Task: estimate the r2SCAN+rVV10 result for rhombohedral RbK₂Au₃As₂ [R3̄m].
Answer: atomic volume 27.3 Å3/atom

Q: What does r2SCAN give for LiCu2O2 [Cmcm]?
A: The atomic volume is 9.7 Å3/atom.

Task: estimate the r2SCAN result for the La-Co compound LaCo$_{3}$ [P6$_{3}$/mmc].
Answer: atomic volume 18.1 Å3/atom

Task: estimate the r2SCAN result for the potassium barium niobium oxide KBa$_{2}$NbO$_{5}$ [C2].
Answer: atomic volume 18.0 Å3/atom

Q: What does r2SCAN give for Li$_{4}$BeTeBr$_{4}$ [P3m1]?
A: The atomic volume is 21.4 Å3/atom.

Task: estimate the r2SCAN result for MgZr3Nb5 [I4mm].
Answer: atomic volume 20.3 Å3/atom

Q: What does r2SCAN give for the cesium plutonium oxide Cs$_{4}$Pu$_{3}$O$_{12}$ [C2/m]?
A: The atomic volume is 20.4 Å3/atom.

Q: What does r2SCAN+U give for Na3Co5O8 [R-3m]?
A: The atomic volume is 9.3 Å3/atom.

Q: What does r2SCAN give for the iron iridium oxide FeIrO$_{3}$ [R3c]?
A: The atomic volume is 10.5 Å3/atom.

Q: What does r2SCAN give for BeSiO$_{3}$ [Cc]?
A: The atomic volume is 10.5 Å3/atom.

Q: What does r2SCAN0 give for Cs2SrF4 [I4/mmm]?
A: The atomic volume is 23.7 Å3/atom.

Q: What does r2SCAN give for the nickel manganese rhenium oxide Ni$_{2}$MnReO$_{6}$ [R3]?
A: The atomic volume is 10.0 Å3/atom.